Calculated properties

amorphous InGaZnO4 with a low mass density of 5.24 g cm⁻³, O atom (bonded to 3 Ga; 3.76 Å from the defect) at an O vacancy holding one H (charge +1; as H on metal; the missing O was bonded to 1 Ga and 2 Zn; nearest metals Ga at 1.6 Å, Zn at 2.0 Å, Zn at 2.1 Å, Zn at 3.4 Å and Ga at 3.6 Å) / r2SCAN (remark: not checked against measurements; a learned potential made the glass; without the cell's charged background, about 0.2 eV higher per unit of positive charge; with the core hole its sign may differ) / O 1s XPS binding energy shift (initial-state approximation) referenced to the mean of all O sites in the defect-free film 0.05 eV / defect-induced initial-state shift in the O 1s binding energy of the same atom 0.11 eV